First-principles data

## rutile TiO2, Cu substitutional on Ti, charge +2, spin 5/2, about C1 symmetry, nucleus: Ti with 6 O at 1.82 to 2.13 Å, 3.19 Å from the atom with the most spin
DD-PBE0 on HSE06 geometries results
remark: not checked against measurements; a lower, rearranged state exists
⁴⁷Ti quadrupolar coupling constant: 18.7 MHz